Simulation summary

Within derived from G0W0 with the Wannier-Mott model (from r²SCAN), Rb<sub>2</sub>Sn<sub>2</sub>O<sub>3</sub> (space group R-3m, rhombohedral) is found to have a calculated optical bandgap mismatch relative to a target of 3.9 eV of 1.46 eV.